Calculations on a W atom (in C4O4W; bonded to 4 C, and to 4 Ru of the surface) of the adsorbed product of the step W(CO)5* → W(CO)4* + CO* (earlier: W(CO)6 dissociates at its bond to CO) on pristine ruthenium (0001) substrate (coverage 0.99 per nm²) with r²SCAN+rVV10 (remark: the product may have lower forms) yield a shortest bond length W-C of 2.01 Å, a longest bond length W-C of 2.05 Å, a shortest bond length W-Ru (to the surface) of 2.57 Å, a longest bond length W-Ru (to the surface) of 3.28 Å and a height above the adsorbate-free surface's top heavy atom of 2.2 Å.